| Compound | Symmetry | Functional | Bulk modulus K [GPa] | expt. |
|---|---|---|---|---|
| Rb2PdBi2 | Cmcm | r2SCAN+rVV10 | 18 | - |
| gallium vanadate | P2_1/c | DFT-r2SCAN | 54 | - |
| Al3Mg6Bi2SbTe6 | P31m | r2SCAN+rVV10 | 42 | - |
| ZnO | Pnma | r2SCAN+rVV10 | 115 | ZnO (4-coordinated): bulk modulus = 142.6 GPa |
| MnLiF3 | P3c1 | r2SCAN+U | 47 | - |
| Ni3O4 | Cmmm | r2SCAN+U | 165 | - |
| NiBeO2 | P4_2/mmc | DFT-r2SCAN | 221 | - |
| Ba3LaTi4O12 | Im-3m | r2SCAN+U | 186 | - |
| antimony telluride | Pnma | r2SCAN+rVV10 | 24 | Sb2Te3 (R-3m): bulk modulus = 44.8 GPa (single crystal) |
| WMgHoLiN4 | P2_1/c | DFT-r2SCAN | 88 | - |
| Al2Cd2Te5 | C2 | r2SCAN+rVV10 | 32 | - |
| MgTm5CaS8 | Immm | DFT-PBEsol | 88 | - |
| Al4Cr | Im-3m | DFT-PBEsol | 94 | - |
| Sn2Hf3Al2Ga2O16 | C2/m | DFT-PBEsol | 175 | - |
| TeSe2 | P-1 | DFT-r2SCAN | 13 | - |
| Ti3LaCa2N6 | Pmmn | DFT-r2SCAN | 147 | - |